DFT results

| formula | case | method | remark | stable charge state at the VBM of In₀.₅Ga₀.₅As [e] | most stable defect charge when the Fermi energy is at the bottom of the In₀.₅Ga₀.₅As conduction band [e] |
|---|---|---|---|---|---|
| V_In near the interface of Al₂O₃ with cation-terminated In₀.₅Ga₀.₅As(001) | 6.4 Å into the In0.5Ga0.5As from interface 2, the lower cation-terminated (001) face of In0.5Ga0.5As against Al2O3, at a site bonded to 4 As | HISS | one site in one model; shallow levels aren't counted; the defect moves or rebonds away from this site | 3 | -2 |